Formula & Space group & Functional & Remark & Formation energy [eV per atom] & experimental value \\
\hline
TiSn$_3$Se$_8$ & P2/m, monoclinic & HSE06+D3(BJ) & - & -0.61 & - \\
Ti$_4$AuSnC$_2$ & P-6m2, hexagonal & r2SCAN & - & -0.80 & - \\
Na$_2$S$_2$O$_5$ & P2$_1$/m, monoclinic & MACE-MPA-0 (machine-learned potential) & - & -1.65 & Na2S2O5 (P21/c): formation enthalpy -1460.7 kJ/mol (298 K) \\
YTeH & P63/mmc & PBEsol & - & -1.20 & - \\
ZrTiP2O & C2/m & PBEsol & - & -1.56 & - \\
HfZr$_2$BC & C2/c, monoclinic & LDA & doubtful: it includes the strain energy of another functional's geometry & -0.56 & - \\
NaSrCdBi & F-43m, cubic & SevenNet-0 (machine-learned potential) & - & -0.49 & - \\
CsNa$_2$SbS$_4$ & I-42m, tetragonal & r2SCAN & - & -1.03 & - \\